RPBE ΔSCF on r2SCAN+rVV10 geometries predicts that a surface Cu atom (bonded to 8 Cu, and to N of the adsorbate; 0.2 Å above the adsorbate-free surface's top heavy atom; one of 2 alike) beside intact adsorbed SiMe2(NMe2)2 on bare Cu(100) surface (coverage 0.99 per nm²) (remark: its lab check passed, but had no case like this) has a core-level Cu 2p3/2 binding energy (from the Fermi level, calibrated to one measured line) of 932.38 eV and a core-level Cu 2p3/2 binding-energy shift (relative to the substrate's own line) of -0.43 eV.